Simulation summary

DFT-HSE06 predicts that the Rh_Hf defect in ordered Hf0.5Zr0.5O2 (Pc, monoclinic) (net spin 2 μB at charge +1 and 1 μB at charge 0) has a charge-state transition level (+1/0) referenced to the VBM of 1.11 eV and a charge-state transition level (+1/0) under the CBM of 4.51 eV.
LAK on r2SCAN geometries gives a Ga atom (bonded to 4 O; 3.07 Å from the defect) at an O vacancy with one H 2.2 Å away (charge -1; as H on metal; the missing O was bonded to 2 Ga and 1 Zn; the metals nearest to the vacant site are Ga at 1.4 Å, Ga at 1.6 Å, Zn at 2.4 Å, Ga at 2.7 Å and Zn at 3.1 Å) in amorphous Ga-Zn-O with Ga:Zn = 5:1 (remark: such values missed their lab check; a learned potential made the glass; metals trap two of the electrons; the sign means little, as η is near 1) a NQCC C_Q for Ga-71 of -18.2 MHz.
r2SCAN+rVV10 predicts that the reaction Ga-O-H* + Sn(NMe2)4 → Ga-O-Sn(NMe2)3* + HNMe2 (next cycle's ligand exchange; following O-H* + GaMe3 → O-GaMe2* + CH4 and then O-GaMe2* + H2O → O-GaMe(OH)* + CH4 and then O-GaMe(OH)* + H2O → O-Ga(OH)2* + CH4; the grafted Ga is bonded to one O and one OH of the surface) on α-cristobalite SiO2(101) with 4.9 single silanols per nm² (1.63 nm² cell) (remark: the starting surface has a lower form; charges from the smooth valence density) has an AIM charge of the reacting O atom in the transition structure of -1.28 e, an AIM charge of the reacting H atom in the transition structure of 0.56 e, an AIM charge of the reacting Sn atom in the transition structure of 2.12 e and an AIM charge of the reacting N atom in the transition structure of -1.26 e.
optB86b-vdW on r2SCAN geometries gives Co on Al's site in RhAl (Pm-3m) (remark: not checked against measurements) a Co impurity formation energy, referenced to bulk Co and bulk Al of 2.21 eV.
PBEsol ΔSCF on r2SCAN geometries predicts that a Hf atom (bonded to 6 O at 2.03 to 2.29 Å; 2.2 Å from the defect's centre; 3.2 Å into the monoclinic HfO2(010) from the electrode's outer plane) at an O vacancy (4.3 Å into the monoclinic HfO2(010) from the electrode's outer plane) in a stack of monoclinic HfO2(010) film with Mo(110) top and bottom electrodes and 5.6 × 10¹⁴ cm⁻² of extra oxygen (remark: atoms' shifts narrowly missed their lab check; one small model of the interface; a lower structure may be missing; the shift's zero is unsure by a few tenths of an eV; the frozen core made Hf's shifts 21% too large in test molecules) has a Hf 4f BE shift (zero at the mean line of defect-free monoclinic HfO2(010), 3–5.5 Å from the metal) of -0.49 eV, an initial-state binding-energy shift ΔE_init of Hf 4f w.r.t. the site average in pristine m-HfO2(010) at a distance of 3 to 5.5 Å from the metal of -0.20 eV and a Hf 4f ΔBE, final-state part (ref. mean line 3–5.5 Å from the metal in defect-free m-HfO2(010)) of -0.29 eV.
LAK on r2SCAN geometries predicts that an In atom (bonded to 5 O at 2.08 to 2.19 Å) in amorphous InGaZnO_x (In/Ga/Zn molar ratio 2/1/2) (defect-free, quenched sample 6) (remark: such values missed their lab check, which had only other elements; a learned potential made the glass) has a ¹¹⁵In NQCC (C_Q) of -54 MHz.
r2SCAN+rVV10 predicts that the reaction Mn* + CNCH3(g) → Mn(CNCH3)* at a top Mn atom (originally bonded to 5 Cl) on MnCl2(10-14) (1.58 nm² cell) (remark: not checked against measurements) has a ΔE_rxn for the ligand-uptake step of -0.93 eV.
ωB97X-D3(BJ) predicts that the reactant complex of the gas-phase protolysis Co(tmeda)Cl2 + (CH3)3CNH2 → Co((CH3)3CNH)(tmeda)Cl + HCl (quartet; tmeda: tetramethylethylenediamine) has a Co–Cl distance (bond broken in the reaction) of 2.32 Å, a MBO(Co–Cl) for the bond broken during the reaction of 0.71, a H–N distance (bond broken in the reaction) of 1.02 Å, a MBO(H–N) for the bond broken during the reaction of 0.92, a distance between the Co and N atoms that become bonded in the reaction of 2.19 Å and a MBO of the Co–N bond that forms in the reaction of 0.38.
RPBE at r2SCAN's lattice gives Ge on Y's site next to Si on Y's site in cubic Y2O3 (Ia-3) (charge 0, C1 symmetry, local vibrational mode: the highest of 4, mainly a stretch of O-Si) (remark: its lab check passed, but had no case like this) a wave number within the harmonic approximation of 822 cm-1.
transition-state theory on r2SCAN+rVV10 gives the reaction H2 → H* + H* (dissociative adsorption) on uncovered Ag(111) surface (1.15 nm² cell) (remark: this method missed its lab check on barriers) a lg(r/s⁻¹) per free surface site, gas → TS, 1 Torr, 100 °C of -8.6, a lg(r/s⁻¹) per free surface site, gas → TS, 1 Torr, 200 °C of -5.9, a lg(r/s⁻¹) per free surface site, gas → TS, 1 Torr, 300 °C of -4.1 and a lg(r/s⁻¹) per free surface site, gas → TS, 1 Torr, 400 °C of -2.8.
DFT-r2SCAN gives tetragonal zirconium trialuminide (I4/mmm, tetragonal) (D023 structure, in tension along [001], other stresses relaxed) (remark: not checked against measurements; in r2SCAN an instability sets in before the peak) an engineering tensile strain at peak stress of 17.5 %.
ωB97M-V//ωB97X-D3(BJ) predicts that the gas-phase abstraction Ru(acac)3 + CH3 → Ru(CH3C(O)CHC(CH2)O)(acac)2 + CH4 (acac: acetylacetonate) has a ratio of the Eckart tunneling-corrected to the uncorrected rate constant for the highest TS at 100 °C of 7.7, a ratio of the Eckart tunneling-corrected to the uncorrected rate constant for the highest TS at 200 °C of 3.3, a ratio of the Eckart tunneling-corrected to the uncorrected rate constant for the highest TS at 300 °C of 2.2 and a ratio of the Eckart tunneling-corrected to the uncorrected rate constant for the highest TS at 400 °C of 1.8.
DFT-r2SCAN predicts that a Ga atom (neighbours O at 1.84, 1.89, 1.91 and 2.24 Å; H at 1.66 Å; nearest metal Ga at 2.98 Å; 1.66 Å from the defect) at an O vacancy holding one H (charge +1; as H on metal; the missing O was bonded to 2 In and 1 Ga; nearest metals Ga at 1.7 Å, In at 2.2 Å, In at 2.3 Å, In at 3.6 Å and In at 3.7 Å) in amorphous In-Ga-O with In:Ga = 1:1 (remark: not checked against measurements; a learned potential made the glass; without the cell's charged background, about 0.2 eV higher per unit of positive charge; with the core hole its sign may differ) has a Ga 1s XPS binding energy shift (initial-state approximation) referenced to the mean of all Ga sites in the defect-free film of 0.25 eV and an initial-state Ga 1s core-level shift (CLS) from the same atom's binding energy in the pristine structure of 0.33 eV.
DFT-HSE06 gives Au on Te's site in alpha-TeO2 a r_min(Au–O), charge state q = +1 of 1.96 Å, an off-center displacement of Au (charge state +1) of 0.51 Å, a r_min(Au–O), charge state q = -1 of 1.99 Å, an off-center displacement of Au (charge state -1) of 0.56 Å, a r_min(Au–O), charge state q = -2 of 2.06 Å and an off-center displacement of Au (charge state -2) of 0.59 Å.
r2SCAN on r2SCAN+rVV10 geometries predicts that a surface Al atom (bonded to 5 O, and to Cl of the adsorbate; 0.3 Å below the adsorbate-free surface's top heavy atom) beside intact adsorbed SiMe3Cl on bare α-Al2O3(1-102) (coverage 0.82 per nm²) (remark: at best metastable, as a reacted form is lower) has a Bader charge on Al in the ground state of 2.50 e and a net Bader charge of the core-ionized aluminum atom, core-hole charge included of 2.89 e.
B3LYP-D4/C-PCM gives the second intermediate in the aqueous cleavage of the Si-N bond of Si(OSiH3)3-NHSiH3 (a cluster model of silicon oxynitride) by H2F3⁻ (3 further explicit waters, etchant at 1 mol/L, associative path; at this point: adduct) a Si–N_LG distance (LG: leaving group) of 1.940 Å, an internuclear separation R(Si–F) of the new bond of 1.730 Å and an angle between the newly bound group and the leaving group at the reaction center of 179 deg.
ωB97X-D3(BJ) predicts that gaseous W(CO)5(NH3)⁻ (doublet, in loosely held pieces, anion of: amminepentacarbonyltungsten) has an E_ZPE of 2.051 eV.
PBEsol ΔSCF on r2SCAN+rVV10 geometries predicts that a C atom (bonded to O and Ni) of intact adsorbed Ni(CO)4 on bare Cu(111) (coverage 1.14 per nm²) (remark: not checked against measurements) has a C 1s CLS with the bare substrate's work function added, vs. gaseous Ni(CO)4 (C site bonded to O and Ni) of -2.45 eV.
TASK on r2SCAN geometries predicts that Ta-doped InGaZnO4 (R3m, 11.1% of Zn sites substituted, 1.4×10²¹ cm⁻³) (crystal with Ga and Zn in separate layers, periodic array of neutral dopants, at the undoped r2SCAN lattice, site symmetry m, no spin-orbit coupling) (remark: not checked against measurements; another form is close in energy, and other methods may prefer it) has an εF − εc of 1.753 eV.
DFT-PBEsol predicts that diffusion of the pair of substitutional Pd and a vacancy on Al sites in bulk L12 Al3Sc (remark: not checked against measurements) has an Em of 1.43 eV.
DFT-HSE06 gives N on O's site next to Sr on Hf's site in HfO2 (Pca21) (charge 0, spin 1/2, on the O site with 3 Hf at a mean 2.10 Å, about C1 symmetry) (remark: the electron may be partly the host's own) a N↑ − N↓ summed over all Hf atoms of 0.00 electrons, a N↑ − N↓ summed over all N atoms of 0.75 electrons, a N↑ − N↓ summed over all O atoms of 0.24 electrons and a N↑ − N↓ summed over all Sr atoms of 0.00 electrons.
HSE06-D3(BJ)//r2SCAN+rVV10 predicts that the etch step (*Si)3CH + NF2(g) → (*Si)3C• + NHF2(g) (NF2• taking H) on 4H-SiC(000-1), with one H on each top C atom (0.98 nm² cell) (remark: not checked against measurements; on the hexagonally stacked one of this polytype's two terraces; the product is barely a minimum) has a final-state energy relative to the separated reactants (products still adsorbed) of 0.70 eV and an energy required to desorb the volatile reaction product of 0.44 eV.
rev-vdW-DF2 predicts that the elementary step NH3* + O* → NH2* + OH* on HfSi(210) with Si termination (b < c < a setting) (remark: this method missed its lab check) has a transition-state energy relative to the separately adsorbed reactants of 1.38 eV.
r2SCAN + transition-state theory with a kT/h prefactor predicts that near-interface trivalent silicon (two N back bonds, one O back bond), Si4O5N2 on Si(001) (4.1 Å into the amorphous Si4O5N2 from interface 1, total charge 0, reaction: Si-H + HCl → Si-Cl + H2) (remark: one path at one site in one model; not checked against measurements) has a log10 of the zero-point-energy-corrected forward reaction frequency in Hz (s⁻¹) at 125 °C of 5.6, a log10 of the zero-point-energy-corrected forward reaction frequency in Hz (s⁻¹) at 400 °C of 8.8, a log10 of the backward rate constant in s⁻¹, including ZPE correction, at 125 °C of 4.2 and a log10 of the backward rate constant in s⁻¹, including ZPE correction, at 400 °C of 8.0.
DFT-r2SCAN predicts that F on O's site next to Hf on La's site in hexagonal La2O3 (P-3m1) (in its lowest form at each charge) (remark: the supercell may bias an open shell's anisotropy; unreliable, as a carrier is only weakly bound; not checked against measurements) has a min eig(Pij), elastic dipole tensor, q = +1, EF − E_VBM = 0 (positive for expansion) of -6.6 eV, an intermediate principal value of the elastic dipole tensor (positive = expansive) for charge state +1, Fermi level at the VBM of -1.6 eV and a largest eigenvalue of the defect force-dipole tensor at charge +1, with the Fermi level at the valence band edge (positive when the defect expands the lattice) of -0.2 eV.
DFT-HSE06 gives a Si atom (bonded to 3 O at 1.62 to 1.63 Å and 1 Si at 2.35 Å; 2.1 Å from the defect's centre; 0.8 Å into the amorphous SiO2 from the SiO2/Hf0.5Zr0.5O2 interface nearest the channel's lower face) at an O vacancy (charge 0; 0.8 Å into the amorphous SiO2 from the SiO2/Hf0.5Zr0.5O2 interface nearest the channel's lower face) in a stack of Hf0.5Zr0.5O2/SiO2 on Si(001) (remark: one small model of the interface; atoms move off their sites) an IAO partial charge on Si in the ground state of 1.36 e.
rev-vdW-DF2 with HSE06 band edges gives the Pd_Al defect in monoclinic YAl3N4 (Cm, monoclinic) (an ordered alloy, on the 2a site with 4 N neighbours at a mean 1.95 Å, with the pure elements as reservoirs) (remark: not checked against measurements) a defect formation energy with EF halfway between the VBM and CBM of 5.74 eV and a most stable charge state with the Fermi level at midgap of 0.00 e.
RPBE + harmonic transition-state theory on rescaled r2SCAN geometries and vibrations gives diffusion of interstitial sulfur in hexagonal tungsten carbide (P-6m2, hexagonal) (at rest S takes a site of C and pushes that atom out, in the slowest direction, along [001]) (remark: not checked against measurements; the small cell strains the saddle, raising its energy; a lower path may have been missed; most of the impurity would be trapped at vacancies, so a measured diffusivity would be lower) a log₁₀ D (D in m²/s) at 100 °C of -72.8, a log₁₀ D (D in m²/s) at 400 °C of -43.5, a log₁₀ D (D in m²/s) at 800 °C of -30.0, a diffusion activation energy Q (from the slope of the Arrhenius plot at 400 °C) of 4.86 eV and a log₁₀ of the diffusivity prefactor in m²/s at 400 °C of -7.1.
RPBE on r2SCAN geometries predicts that Cd migration by the vacancy mechanism in ScAl (Pm-3m) (on Al's site, paired with a vacancy of Al) (remark: not checked against measurements; the whole cell distorts, so it may depend on the cell's size; an upper bound; activation energies built on it missed their lab check) has an Em (3D) of 2.44 eV and an E_saddle,max (solute hops) − E_min (solute–vacancy pair) of 2.19 eV.
a mean-field microkinetic model on RPBE//rev-vdW-DF2 (worse than guessing on published processes) predicts that thermal ALD of CoSi2 on Co/Si-terminated CoSi2(110) from Co(Me-amd)2, then SiH3N(CH3)2 (doses: 10 Pa for 2 s then 100 Pa for 10 s, with 5 s purges, Me-amd: N,N'-dimethylacetamidinate) (remark: this model missed its lab check; the model has no sink for the precursor's carbon, so any that stays limits growth; no growth of CoSi2, with solid C favoured; that may be false, as this functional puts deposition too far uphill; not yet steady) has a net Co loading per cycle at T = 200 °C of 0.0072 atoms/nm² and a net Si loading per cycle at T = 200 °C of 0.014 atoms/nm².
DFT-r2SCAN gives hexagonal IrAl3 (P63/mmc, hexagonal) (Na3As-type structure, in tension along [2-1-10], other stresses relaxed) (remark: past the first instability in r2SCAN) a min. phonon freq. (5% tensile strain, small-supercell q-points, excl. Γ acoustic modes, imaginary if < 0) of -1.17 THz, a min. phonon freq. (10% tensile strain, small-supercell q-points, excl. Γ acoustic modes, imaginary if < 0) of -2.95 THz and a min. phonon freq. (17.5% tensile strain, small-supercell q-points, excl. Γ acoustic modes, imaginary if < 0) of -4.02 THz.
HSE06 on r2SCAN geometries predicts that a PKA on the O sublattice of IGZO (layered, Ga/Zn-ordered structure, axes b < a < c, bonded to 2 Ga and 2 Zn, 182-atom cell at 0 K, kicked along [0.39 -1 -0.17], 62° from pointing at a bonded neighbour, on a line that passes 0.5 Å from the O atom 4.2 Å ahead, one trajectory after a recoil of 14.3 eV) (remark: not checked against measurements) has a stored energy of the relaxed damage of 6.32 eV.